Simulation summary

| compound | system | method | remark | result |
|---|---|---|---|---|
| amorphous ZnSnO3 | one Ne atom, at one cell's lowest site, centred 2.23 Å from the nearest atom of the undisturbed glass, closest contact Ne to O 2.47 Å | rev-vdW-DF2 on r²SCAN+rVV10 geometries | not checked against measurements; a learned potential made the glass; a lower site may be missing | E_sol (vs. free gas, < 0 if bound) 0.80 eV |
| hydroxylated wurtzite ZnO(0001) (5.6 bridging OH/nm²) | surface Zn atom (bonded to 4 O; 1.2 Å below the adsorbate-free surface's top heavy atom) beside intact adsorbed H2S, adsorbed at a surface density of 0.92 × 10¹⁴ per cm² | HSE06 ΔSCF on r²SCAN+rVV10 geometries | its lab check passed, but had no case like this; the slab has an unscreened polarization field; the slab's own field lowers the top's lines by roughly 0.2 eV against the substrate's; at best metastable, as a reacted form is lower; a bond of the surface opens | Zn 2p3/2 CLS relative to the substrate component 0.08 eV |